Relaxed structures from a DFT study of interstitial H in amorphous In-Ga-Sn-Zn oxide (In:Ga:Sn:Zn = 2:1:1:2)

They can include metastable forms and reference structures, such as a clean host or a free molecule. Learned potentials proposed many of the starting structures, and made any amorphous part.

A periodic cell (Ga10HIn20O85Sn10Zn20, charge -1), relaxed in r2SCAN:
146
Lattice="12.0614 0 0 0 12.0614 0 0 0 12.0614" pbc="T T T"
O 9.053 0.168 0.015
O 2.014 2.788 0.126
O 10.226 9.483 0.068
O 5.043 10.453 0.069
In 5.456 1.673 0.159
Sn 0.158 10.144 0.196
O 0.505 8.097 0.254
O 2.602 5.683 0.522
O 3.591 0.553 0.568
O 3.722 8.063 0.723
O 11.328 2.963 0.862
Ga 2.049 7.381 0.941
In 1.047 4.408 1.012
O 6.597 7.947 1.026
Zn 6.644 10.114 1.013
O 9.037 4.882 1.332
Zn 11.58 1.116 1.423
O 6.441 5.218 1.414
O 6.299 0.386 1.656
O 4.649 2.92 1.714
Zn 7.457 3.596 1.679
Sn 2.855 2.041 1.849
Zn 8.306 0.109 1.945
Zn 4.087 11.012 1.853
O 9.974 7.385 1.993
Ga 4.989 7.984 2.031
Ga 10.341 3.917 2.082
In 7.922 6.548 2.074
Zn 9.695 9.317 2.102
O 11.936 9.996 2.222
O 7.971 10.189 2.288
O 1.2 1.029 2.462
Zn 4.975 4.623 2.529
O 11.774 5.043 2.535
O 10.195 0.575 2.684
H 8.133 2.613 2.664
O 1.592 7.399 2.741
O 2.145 3.738 2.766
O 5.083 9.567 2.969
O 3.756 0.651 3.2
O 4.382 6.627 3.196
O 2.511 10.422 3.2
Ga 1.196 9.162 3.393
In 11.414 6.767 3.583
Zn 10.893 11.107 3.577
In 5.842 0.742 3.708
O 10.5 3.098 3.739
O 7.886 0.626 3.925
O 7.286 7.367 3.899
Sn 1.952 0.116 4.103
O 9.588 9.777 4.119
Ga 9.416 1.576 4.159
O 6.072 4.58 4.191
In 0.732 3.674 4.299
Ga 2.621 6.625 4.324
In 7.429 9.593 4.365
O 11.988 8.5 4.571
O 1.001 5.784 4.884
Sn 5.682 6.412 4.903
O 0.295 11.293 4.858
O 1.727 1.922 5.024
O 2.533 8.401 4.993
O 10.082 6.051 5.121
In 4.129 9.79 5.079
O 5.882 11.028 5.091
O 5.186 1.986 5.259
Zn 9.847 4.138 5.34
O 3.775 5.743 5.531
O 10.328 0.999 5.739
O 8.505 2.845 5.683
O 5.591 8.265 5.703
Zn 10.375 9.085 5.691
O 2.966 11.619 5.824
In 6.494 3.443 5.937
O 11.689 3.8 6.113
In 3.388 1.829 6.279
Zn 8.556 6.792 6.293
Zn 1.159 8.417 6.339
O 8.357 8.777 6.343
Ga 11.632 11.956 6.415
O 6.88 5.671 6.492
O 8.168 11.638 6.61
In 11.63 5.904 6.828
Zn 6.151 12.007 6.831
O 11.364 7.995 7.048
O 10.691 10.537 7.146
Sn 8.915 1.311 7.236
O 2.207 3.187 7.433
O 3.853 9.454 7.391
O 6.971 1.78 7.539
In 3.135 5.093 7.473
O 5.048 3.914 7.649
Ga 8.453 10.161 7.625
O 0.487 0.795 7.709
O 1.626 6.649 7.662
O 4.435 0.732 7.768
O 9.554 5.9 7.775
In 5.681 8.508 7.832
Sn 0.183 2.852 7.868
O 1.323 9.655 8.036
In 2.872 11.275 8.004
O 10.175 2.568 8.101
O 4.515 6.592 8.235
O 6.597 10.42 8.29
Zn 2.837 8.113 8.421
Sn 6.219 5.519 8.498
O 11.859 4.753 8.594
Sn 11.461 9.303 8.627
Zn 9.369 4.236 8.741
O 7.238 7.304 8.753
In 5.504 2.2 8.965
O 9.341 9.351 9.079
O 7.384 4.08 9.156
Zn 9.276 7.206 9.183
O 9.072 0.248 9.302
O 2.532 4.612 9.765
In 0.875 6.137 9.782
O 11.296 7.608 9.812
O 2.203 0.802 9.853
O 0.41 2.545 9.912
O 3.867 10.907 9.851
O 5.285 8.724 10.041
Zn 0.227 0.539 10.065
O 11.473 10.69 10.101
Sn 5.867 10.744 10.226
O 2.587 7.439 10.253
O 6.324 0.672 10.406
Ga 2.406 2.728 10.364
O 4.311 2.663 10.566
O 9.419 3.536 10.608
O 5.858 5.77 10.624
Sn 9.391 10.762 10.717
In 8.435 1.672 10.765
In 3.839 5.793 10.914
Zn 11.244 3.579 11.015
In 6.859 7.704 10.976
O 8.728 6.653 11.088
Zn 3.605 9.067 11.107
O 7.554 9.921 11.097
Zn 7.772 4.671 11.187
Ga 2.865 11.801 11.177
O 11.899 5.417 11.539
O 2.097 10.244 11.769
O 7.15 2.886 11.901
O 0.077 0.07 12.01
In 10.652 7.149 11.97

A periodic cell (Ga10HIn20O85Sn10Zn20, charge -1), relaxed in HSE06:
146
Lattice="12.0614 0 0 0 12.0614 0 0 0 12.0614" pbc="T T T"
O 8.964 0.142 0.026
O 10.219 9.503 0.1
O 5.101 10.427 0.063
In 5.42 1.71 0.159
O 1.99 2.781 0.151
Sn 0.154 10.117 0.198
O 0.476 8.072 0.267
O 2.55 5.666 0.525
O 3.591 0.556 0.565
O 3.72 8.016 0.708
O 11.334 2.947 0.879
Ga 2.031 7.369 0.939
Zn 6.735 9.973 0.938
In 1.007 4.395 1.04
O 6.589 7.891 1.014
O 9.124 5.01 1.194
Zn 11.594 1.096 1.425
Zn 7.585 3.599 1.52
O 6.502 5.152 1.523
O 6.168 0.404 1.721
O 4.602 2.931 1.706
Zn 4.39 11.159 1.843
Zn 8.237 0.148 1.938
Sn 2.83 2.026 1.861
Ga 10.264 3.873 2.049
O 9.963 7.42 2.008
Ga 4.968 7.981 2.031
H 8.706 2.632 2.121
In 7.937 6.54 2.079
Zn 9.632 9.332 2.101
O 12.035 9.993 2.22
O 7.923 10.24 2.323
O 1.213 0.968 2.454
O 11.708 5.033 2.53
Zn 5.017 4.571 2.59
O 10.229 0.481 2.693
O 1.623 7.391 2.747
O 2.086 3.699 2.772
O 5.11 9.555 2.964
O 3.745 0.684 3.235
O 4.399 6.625 3.21
Ga 1.239 9.137 3.409
O 2.56 10.394 3.356
In 11.408 6.755 3.584
Zn 10.957 11.011 3.569
In 5.82 0.799 3.788
O 7.856 1.027 3.77
O 10.499 3.108 3.76
O 7.283 7.345 3.895
Sn 1.948 0.104 4.118
Ga 9.551 1.521 4.104
O 9.557 9.767 4.11
In 0.706 3.672 4.314
O 6.065 4.571 4.258
Ga 2.619 6.605 4.338
In 7.379 9.525 4.372
O 11.986 8.497 4.549
O 0.993 5.769 4.869
Sn 5.669 6.42 4.911
O 0.284 11.32 4.893
O 1.703 1.914 5.016
O 2.55 8.354 5.032
In 4.104 9.81 5.034
O 10.083 6.062 5.122
O 5.894 11.06 5.074
O 5.163 2.012 5.34
Zn 9.842 4.143 5.354
O 3.779 5.723 5.535
O 10.3 1.028 5.741
O 5.599 8.303 5.662
Zn 10.366 9.079 5.681
O 8.461 2.968 5.866
O 2.956 11.637 5.856
In 6.454 3.482 6.017
O 11.688 3.81 6.132
In 3.338 1.798 6.289
Zn 8.547 6.801 6.309
Zn 1.159 8.427 6.346
O 8.346 8.811 6.349
Ga 11.599 11.976 6.431
O 6.839 5.733 6.511
O 8.165 11.703 6.606
In 11.623 5.913 6.835
Zn 6.144 12 6.869
O 11.375 8.006 7.041
O 10.669 10.541 7.148
Sn 8.872 1.392 7.208
O 2.201 3.194 7.418
O 3.862 9.442 7.384
In 3.134 5.088 7.479
O 6.941 1.771 7.638
Ga 8.496 10.221 7.617
O 0.463 0.817 7.708
O 5.061 3.934 7.723
O 1.615 6.619 7.669
O 4.396 0.719 7.78
O 9.576 5.937 7.769
In 5.7 8.535 7.8
Sn 0.184 2.856 7.876
O 1.318 9.653 8.036
In 2.886 11.226 8.013
O 10.19 2.529 8.121
O 4.506 6.617 8.19
O 6.609 10.437 8.286
Zn 2.868 8.065 8.415
Sn 6.197 5.557 8.518
O 11.833 4.746 8.596
Sn 11.461 9.296 8.627
Zn 9.42 4.237 8.706
O 7.212 7.333 8.751
In 5.419 2.151 8.982
O 7.466 4.221 9.146
O 9.349 9.357 9.069
Zn 9.274 7.241 9.173
O 9.05 0.188 9.334
O 2.51 4.601 9.771
In 0.855 6.13 9.783
O 11.306 7.614 9.814
O 2.19 0.788 9.885
O 0.417 2.539 9.908
O 3.877 10.909 9.864
O 5.28 8.734 10.024
Zn 0.224 0.519 10.066
O 11.463 10.662 10.1
Sn 5.874 10.732 10.223
O 2.574 7.418 10.254
O 6.279 0.656 10.427
Ga 2.371 2.717 10.393
O 4.275 2.658 10.578
O 9.432 3.447 10.586
O 5.787 5.79 10.616
In 8.396 1.624 10.743
Sn 9.397 10.748 10.73
In 3.787 5.775 10.934
In 6.829 7.676 10.944
Zn 11.244 3.548 11.03
Zn 7.902 4.679 11.105
O 8.723 6.677 11.054
Zn 3.609 9.059 11.116
O 7.565 9.879 11.073
Ga 2.863 11.78 11.192
O 11.885 5.4 11.532
O 2.073 10.223 11.734
O 7.108 2.889 11.813
O 0.014 0.03 12.003
In 10.632 7.095 12.001

A periodic cell (Ga10HIn20O85Sn10Zn20, charge -1), relaxed in r2SCAN:
146
Lattice="12.0614 0 0 0 12.0614 0 0 0 12.0614" pbc="T T T"
O 5.07 10.424 0.044
In 5.433 1.626 0.139
O 2.079 2.83 0.103
O 10.259 9.52 0.084
Sn 0.194 10.162 0.207
O 0.534 8.118 0.251
O 2.549 5.678 0.453
O 3.581 0.559 0.56
O 3.799 7.964 0.632
O 11.439 2.937 0.795
Ga 2.082 7.384 0.901
In 0.996 4.416 0.984
Zn 6.667 10.088 1.024
O 6.642 7.891 1.054
O 6.904 4.993 1.285
Zn 11.582 1.113 1.44
O 6.207 0.259 1.652
O 4.69 2.918 1.714
Zn 8.314 0.191 1.8
Sn 2.845 2.081 1.839
Zn 7.951 3.277 1.753
Zn 4.196 11.078 1.845
Ga 10.246 3.83 1.95
O 9.917 7.396 1.95
Ga 5.013 7.977 2.009
Zn 9.648 9.339 2.071
O 11.515 5.204 2.22
In 8.001 6.53 2.185
O 12.002 10.005 2.229
O 7.982 10.32 2.313
Zn 5.256 4.604 2.378
O 1.207 1.02 2.462
O 10.162 0.516 2.72
O 2.051 3.743 2.74
O 1.666 7.411 2.699
O 5.084 9.555 2.94
O 4.461 6.548 3.108
O 3.761 0.716 3.192
O 7.844 1.752 3.209
O 2.572 10.425 3.227
Ga 1.257 9.15 3.387
In 5.863 0.875 3.628
O 8.58 4.958 3.563
In 11.434 6.734 3.563
Zn 10.928 11.051 3.583
O 10.747 3.098 3.685
H 7.644 4.731 3.826
O 7.168 7.462 3.862
Sn 1.979 0.112 4.092
Ga 9.536 1.709 4.09
O 9.59 9.731 4.102
O 6.096 4.594 4.172
In 0.729 3.589 4.346
Ga 2.631 6.578 4.251
In 7.419 9.559 4.372
O 12.029 8.481 4.539
O 1.016 5.718 4.738
Sn 5.657 6.446 4.899
O 0.324 11.286 4.864
O 1.765 1.892 5.045
O 2.58 8.36 4.962
In 4.147 9.822 5.031
O 5.966 11.129 4.968
Zn 9.777 4.317 5.071
O 5.244 1.996 5.259
O 10.206 6.244 5.255
O 3.788 5.75 5.499
O 10.316 0.987 5.664
O 8.572 2.874 5.661
O 5.589 8.311 5.707
Zn 10.382 8.995 5.66
O 3.025 11.618 5.806
In 6.54 3.455 5.951
O 11.647 3.824 6.127
In 3.429 1.846 6.278
Zn 1.179 8.383 6.298
Zn 8.561 6.812 6.386
O 8.35 8.802 6.354
Ga 11.622 11.956 6.392
O 6.875 5.682 6.483
O 8.165 11.704 6.513
Zn 6.162 12.033 6.794
In 11.589 5.901 6.872
O 11.392 8.02 7.059
O 10.643 10.552 7.12
Sn 8.94 1.371 7.175
O 2.206 3.193 7.406
O 3.89 9.467 7.384
O 7.002 1.827 7.514
In 3.136 5.095 7.459
O 5.05 3.919 7.607
O 1.633 6.653 7.609
Ga 8.527 10.245 7.583
O 4.477 0.739 7.749
O 0.433 0.819 7.693
In 5.726 8.529 7.834
Sn 0.164 2.874 7.857
O 9.517 5.884 7.855
O 1.337 9.694 7.983
In 2.908 11.276 7.99
O 10.146 2.576 8.174
O 4.521 6.591 8.24
O 6.644 10.452 8.258
Zn 2.843 8.134 8.371
Sn 6.21 5.516 8.51
O 11.87 4.764 8.612
Sn 11.484 9.336 8.605
Zn 9.296 4.245 8.831
O 7.248 7.274 8.757
In 5.536 2.22 8.951
O 9.356 9.36 9.062
O 9.053 0.195 9.248
Zn 9.31 7.228 9.238
O 7.266 4.012 9.253
O 2.566 4.633 9.719
O 2.222 0.811 9.824
In 0.887 6.16 9.763
O 11.338 7.656 9.801
O 3.9 10.918 9.842
O 0.423 2.557 9.897
O 5.342 8.725 10.024
Zn 0.244 0.561 10.063
O 11.493 10.719 10.083
O 2.58 7.491 10.203
Sn 5.907 10.744 10.204
Ga 2.429 2.753 10.345
O 6.344 0.671 10.377
O 4.342 2.665 10.552
In 8.462 1.657 10.69
O 9.344 3.576 10.683
O 5.847 5.784 10.67
Sn 9.421 10.75 10.691
In 3.816 5.869 10.88
Zn 11.214 3.586 10.974
In 6.913 7.707 10.998
O 8.786 6.714 11.133
Zn 3.649 9.093 11.09
O 7.584 9.93 11.115
Ga 2.87 11.808 11.158
Zn 7.439 4.542 11.343
O 11.882 5.428 11.462
O 2.128 10.242 11.754
O 0.117 0.081 12.015
O 9.113 0.187 12.027
In 10.706 7.178 11.961
O 7.221 2.667 12.058

A periodic cell (Ga10HIn20O85Sn10Zn20, charge -1), relaxed in HSE06:
146
Lattice="12.0614 0 0 0 12.0614 0 0 0 12.0614" pbc="T T T"
O 7.21 2.647 0.001
O 5.106 10.431 0.033
In 5.425 1.627 0.142
O 2.09 2.834 0.111
O 10.27 9.526 0.08
Sn 0.195 10.162 0.198
O 0.528 8.126 0.252
O 2.545 5.687 0.454
O 3.587 0.561 0.551
O 3.784 7.984 0.649
O 11.468 2.947 0.802
Ga 2.075 7.39 0.898
In 1.007 4.417 0.99
O 6.624 7.874 1.039
Zn 6.715 10.012 0.975
O 6.906 4.994 1.285
Zn 11.61 1.117 1.433
O 6.173 0.273 1.685
O 4.668 2.924 1.696
Zn 7.976 3.281 1.741
Zn 8.3 0.173 1.814
Sn 2.844 2.07 1.839
Zn 4.309 11.125 1.839
Ga 10.267 3.832 1.946
O 9.901 7.383 1.938
Ga 5.003 7.982 2.015
Zn 9.654 9.326 2.071
O 11.525 5.217 2.213
In 7.994 6.525 2.192
O 12.021 10.011 2.216
O 7.974 10.303 2.307
Zn 5.269 4.587 2.387
O 1.234 0.988 2.454
O 10.18 0.517 2.705
O 2.031 3.71 2.736
O 1.677 7.426 2.697
O 5.082 9.557 2.941
O 4.456 6.562 3.121
O 3.769 0.719 3.197
O 7.851 1.722 3.228
O 2.575 10.414 3.286
Ga 1.255 9.151 3.379
O 8.553 4.994 3.593
In 11.452 6.715 3.577
Zn 10.949 11.055 3.572
In 5.868 0.875 3.66
O 10.761 3.109 3.699
H 7.63 4.752 3.85
O 7.137 7.478 3.843
Sn 1.994 0.108 4.096
Ga 9.558 1.704 4.054
O 9.591 9.748 4.09
O 6.077 4.607 4.188
Ga 2.642 6.585 4.249
In 0.745 3.589 4.364
In 7.423 9.557 4.359
O 12.026 8.476 4.522
O 1.037 5.708 4.706
Sn 5.647 6.456 4.901
O 0.321 11.326 4.866
O 1.788 1.891 5.03
O 2.587 8.346 4.977
In 4.143 9.813 5.008
O 5.981 11.121 4.969
Zn 9.772 4.318 5.059
O 5.238 2.004 5.272
O 10.221 6.241 5.264
O 3.794 5.755 5.504
O 10.284 0.996 5.647
O 8.542 2.91 5.679
O 5.582 8.31 5.712
Zn 10.387 9.01 5.652
O 3.034 11.613 5.815
In 6.517 3.472 5.959
O 11.672 3.842 6.14
In 3.422 1.834 6.283
Zn 1.177 8.373 6.295
O 8.36 8.816 6.342
Zn 8.553 6.818 6.4
Ga 11.601 11.98 6.386
O 6.857 5.696 6.485
O 8.172 11.729 6.555
Zn 6.17 12.023 6.808
In 11.558 5.904 6.903
Sn 8.922 1.418 7.142
O 11.396 8.023 7.056
O 10.658 10.554 7.112
O 2.207 3.201 7.386
In 3.132 5.093 7.449
O 3.891 9.442 7.391
O 6.995 1.841 7.53
O 5.056 3.922 7.618
O 1.624 6.634 7.612
Ga 8.536 10.251 7.586
O 4.47 0.737 7.745
O 0.403 0.854 7.677
In 5.72 8.528 7.835
Sn 0.164 2.887 7.863
O 9.508 5.892 7.87
O 1.343 9.69 7.985
In 2.941 11.238 7.98
O 10.137 2.581 8.148
O 4.51 6.58 8.24
O 6.644 10.44 8.259
Zn 2.837 8.109 8.378
Sn 6.196 5.522 8.505
O 11.861 4.764 8.622
Sn 11.494 9.34 8.596
O 7.224 7.272 8.749
Zn 9.279 4.235 8.84
In 5.52 2.205 8.948
O 9.37 9.366 9.05
Zn 9.316 7.251 9.24
O 9.061 0.18 9.289
O 7.259 4.049 9.264
O 2.558 4.62 9.723
O 2.22 0.813 9.833
In 0.882 6.154 9.766
O 11.358 7.665 9.789
O 3.919 10.927 9.838
O 0.423 2.56 9.89
O 5.346 8.728 10.026
Zn 0.245 0.557 10.054
O 11.491 10.705 10.073
O 2.575 7.472 10.212
Sn 5.92 10.74 10.201
O 6.334 0.664 10.377
Ga 2.425 2.744 10.355
O 4.343 2.652 10.544
In 8.457 1.628 10.71
O 9.341 3.53 10.678
O 5.815 5.789 10.667
Sn 9.43 10.745 10.692
In 3.793 5.854 10.873
Zn 11.21 3.586 10.983
In 6.903 7.688 10.983
O 8.796 6.761 11.12
Zn 3.662 9.098 11.104
O 7.596 9.91 11.088
Ga 2.882 11.806 11.149
Zn 7.378 4.509 11.336
O 11.882 5.436 11.465
O 2.114 10.248 11.719
O 0.081 0.065 12.002
O 9.076 0.156 12.039
In 10.709 7.185 11.957

A periodic cell (Ga10HIn20O85Sn10Zn20, charge -1), relaxed in r2SCAN:
146
Lattice="12.0614 0 0 0 12.0614 0 0 0 12.0614" pbc="T T T"
O 1.897 2.691 0.056
H 10.704 2.866 0.107
In 10.593 6.799 0.098
O 10.181 9.682 0.111
Sn 0.115 10.082 0.132
In 5.544 1.696 0.151
O 0.401 7.984 0.236
O 5.021 10.378 0.154
O 2.506 5.629 0.36
O 3.633 0.553 0.532
O 3.767 7.874 0.639
O 9.168 5.103 0.691
In 0.936 4.349 0.838
Ga 2.012 7.321 0.863
O 11.081 2.878 1.018
Zn 6.639 9.966 1.018
O 6.64 7.809 1.072
Zn 11.563 0.988 1.487
O 4.594 2.961 1.643
O 6.564 4.943 1.645
Zn 8.31 0.131 1.651
O 6.389 0.492 1.727
Sn 2.826 2.032 1.765
Zn 4.096 11.001 1.851
Ga 4.987 7.913 2.003
Zn 9.551 9.345 1.992
Ga 10.13 4.195 2.067
O 11.63 5.313 2.129
O 9.923 7.46 2.067
In 8.021 6.422 2.179
O 12.06 10.034 2.163
O 7.899 10.312 2.314
Zn 4.779 4.672 2.44
O 1.199 1.026 2.458
O 2.027 3.743 2.623
O 10.058 0.446 2.685
O 1.685 7.438 2.681
Zn 7.25 3.627 2.978
O 5.117 9.457 2.991
O 3.798 0.694 3.155
O 4.386 6.525 3.171
O 2.613 10.44 3.203
O 8.831 4.728 3.309
Ga 1.287 9.183 3.287
In 11.476 6.831 3.537
Zn 10.923 10.945 3.507
O 10.771 3.076 3.644
In 5.885 0.776 3.715
O 7.817 1.916 3.745
O 7.248 7.301 3.941
Sn 2.013 0.132 4.08
Ga 9.637 1.634 4.054
O 9.543 9.721 4.064
In 0.771 3.624 4.279
O 5.941 4.444 4.273
Ga 2.645 6.621 4.306
In 7.375 9.469 4.347
O 12.052 8.608 4.482
O 1.027 5.758 4.707
O 0.276 11.413 4.752
Sn 5.68 6.367 4.948
O 1.855 1.953 4.969
Zn 9.778 4.299 5.037
O 2.584 8.387 4.971
O 5.967 11.069 5
In 4.164 9.792 5.092
O 10.237 6.221 5.15
O 5.281 1.894 5.355
O 3.793 5.773 5.577
Zn 10.359 9.08 5.646
O 10.242 1.075 5.718
O 5.591 8.258 5.725
O 3.009 11.597 5.795
In 6.536 3.404 6.083
O 11.741 3.853 6.082
O 8.623 3.293 6.228
Zn 8.564 6.825 6.248
Zn 1.142 8.544 6.226
In 3.436 1.793 6.294
O 8.342 8.797 6.304
Ga 11.622 12.016 6.32
O 6.873 5.703 6.519
O 8.164 11.666 6.56
In 11.658 5.953 6.804
Zn 6.144 12.01 6.824
O 11.422 8.079 6.968
O 10.708 10.607 7.06
Sn 8.941 1.28 7.357
O 2.302 3.195 7.4
O 3.865 9.446 7.399
O 0.613 0.829 7.507
In 3.213 5.091 7.538
O 6.982 1.729 7.575
O 1.645 6.616 7.611
Ga 8.38 10.166 7.582
O 9.614 6.025 7.71
O 4.436 0.686 7.795
Sn 0.282 2.846 7.75
O 5.157 3.882 7.755
In 5.653 8.436 7.883
Zn 9.186 4.19 8.013
O 1.327 9.727 7.964
In 2.849 11.296 8.034
O 10.289 2.533 8.191
O 6.561 10.393 8.27
O 4.588 6.488 8.429
Zn 2.719 8.183 8.357
O 11.85 4.733 8.584
Sn 6.357 5.461 8.618
Sn 11.46 9.39 8.564
O 7.263 7.293 8.764
In 5.532 2.101 9.04
O 9.344 9.462 9.024
O 7.647 4.083 9.183
Zn 9.413 7.244 9.181
O 9.036 0.345 9.278
O 2.55 4.65 9.716
In 0.882 6.198 9.734
O 11.416 7.699 9.683
O 2.217 0.741 9.833
O 0.489 2.547 9.794
O 3.803 10.782 9.893
O 5.328 8.679 10.097
O 11.476 10.768 10.065
Zn 0.24 0.615 10.169
Zn 10.99 3.767 10.237
O 2.574 7.504 10.189
Sn 5.821 10.704 10.242
Ga 2.426 2.75 10.318
O 6.133 0.582 10.43
O 4.31 2.724 10.576
In 8.97 2.05 10.743
Sn 9.364 10.847 10.668
O 5.956 5.711 10.774
In 3.872 5.887 10.808
O 8.906 7.105 11.015
In 6.967 7.724 10.978
Zn 3.595 9.041 11.119
O 7.541 9.995 11.13
Ga 2.831 11.755 11.202
O 11.826 5.249 11.313
O 7.294 2.721 11.78
O 2.086 10.183 11.845
Zn 7.344 4.608 11.89
O 0.15 0.055 12.047
O 9.157 0.306 11.978

A periodic cell (Ga10HIn20O85Sn10Zn20, charge -1), relaxed in HSE06:
146
Lattice="12.0614 0 0 0 12.0614 0 0 0 12.0614" pbc="T T T"
O 1.892 2.695 0.058
H 10.692 2.865 0.142
In 10.587 6.766 0.134
O 10.175 9.699 0.101
Sn 0.099 10.086 0.113
In 5.537 1.676 0.151
O 0.378 7.989 0.233
O 5.029 10.38 0.154
O 2.494 5.643 0.345
O 3.625 0.549 0.528
O 9.158 5.098 0.707
O 3.745 7.888 0.654
In 0.944 4.355 0.839
Ga 1.994 7.328 0.853
O 11.08 2.889 1.04
Zn 6.65 9.918 0.997
O 6.622 7.788 1.064
Zn 11.575 0.996 1.499
O 4.572 2.959 1.626
Zn 8.306 0.115 1.662
O 6.389 0.515 1.744
O 6.577 4.929 1.664
Sn 2.82 2.025 1.757
Zn 4.102 10.998 1.855
Ga 4.973 7.905 2.008
Zn 9.566 9.341 1.986
Ga 10.142 4.211 2.082
O 11.627 5.346 2.102
O 9.908 7.45 2.082
O 12.037 10.043 2.139
In 8.013 6.418 2.189
O 7.893 10.292 2.305
O 1.22 1.005 2.452
Zn 4.797 4.655 2.456
O 1.996 3.717 2.612
O 10.057 0.461 2.695
O 1.687 7.457 2.67
Zn 7.268 3.641 3.024
O 5.099 9.448 2.992
O 3.807 0.69 3.149
O 4.385 6.518 3.178
Ga 1.27 9.195 3.243
O 2.595 10.445 3.192
O 8.847 4.744 3.319
Zn 10.933 10.963 3.512
In 11.484 6.825 3.551
In 5.885 0.776 3.724
O 10.78 3.09 3.664
O 7.82 1.916 3.753
O 7.213 7.312 3.924
Sn 2.032 0.128 4.077
Ga 9.636 1.645 4.061
O 9.542 9.741 4.056
In 0.79 3.623 4.296
O 5.939 4.448 4.299
Ga 2.651 6.637 4.308
In 7.388 9.468 4.331
O 12.051 8.623 4.451
O 1.045 5.754 4.67
O 0.286 11.444 4.749
O 1.894 1.955 4.944
Sn 5.676 6.371 4.96
O 2.594 8.393 4.973
O 5.986 11.059 4.988
Zn 9.794 4.308 5.052
In 4.18 9.777 5.089
O 10.258 6.228 5.165
O 5.293 1.884 5.372
O 3.798 5.785 5.583
Zn 10.354 9.104 5.644
O 10.215 1.071 5.725
O 5.59 8.25 5.743
O 3.025 11.582 5.785
In 6.534 3.404 6.105
O 11.771 3.878 6.09
O 8.613 3.304 6.227
Zn 1.127 8.618 6.183
In 3.437 1.787 6.294
Zn 8.562 6.832 6.283
O 8.349 8.805 6.291
Ga 11.623 12.043 6.313
O 6.867 5.714 6.523
O 8.165 11.667 6.606
In 11.659 5.973 6.828
Zn 6.153 12.018 6.817
O 11.441 8.096 6.948
O 10.743 10.617 7.049
Sn 8.944 1.279 7.381
O 2.309 3.207 7.372
O 3.86 9.426 7.404
O 0.614 0.875 7.471
In 3.217 5.088 7.537
O 6.994 1.738 7.599
O 1.641 6.586 7.622
Ga 8.347 10.147 7.593
O 9.629 6.04 7.723
O 4.431 0.681 7.784
Sn 0.29 2.864 7.751
O 5.173 3.877 7.769
In 5.631 8.42 7.899
Zn 9.185 4.197 8.005
O 1.332 9.741 7.95
In 2.882 11.269 8.031
O 10.294 2.539 8.173
Zn 2.682 8.17 8.343
O 6.544 10.369 8.277
O 4.59 6.472 8.429
Sn 11.469 9.402 8.546
O 11.846 4.732 8.591
Sn 6.355 5.463 8.62
O 7.251 7.293 8.767
In 5.524 2.077 9.045
O 9.354 9.476 9.011
O 7.664 4.131 9.184
Zn 9.445 7.253 9.204
O 9.051 0.353 9.29
O 11.445 7.71 9.64
O 2.556 4.643 9.718
In 0.881 6.188 9.738
O 2.213 0.716 9.83
O 0.512 2.545 9.778
O 3.814 10.765 9.89
O 5.334 8.666 10.112
O 11.471 10.754 10.058
Zn 0.245 0.612 10.177
Zn 11.004 3.748 10.245
O 2.571 7.494 10.186
Sn 5.823 10.681 10.25
Ga 2.425 2.742 10.322
O 6.099 0.554 10.427
O 4.299 2.687 10.564
Sn 9.363 10.845 10.663
In 8.974 2.038 10.764
O 5.935 5.713 10.774
In 3.861 5.889 10.795
O 8.923 7.12 11.031
In 6.974 7.702 10.969
Zn 3.593 9.035 11.125
O 7.546 9.98 11.11
Ga 2.846 11.742 11.192
O 11.828 5.251 11.316
O 7.254 2.708 11.712
O 2.061 10.189 11.82
Zn 7.329 4.585 11.902
O 0.097 0.048 12.042
O 9.113 0.287 11.97
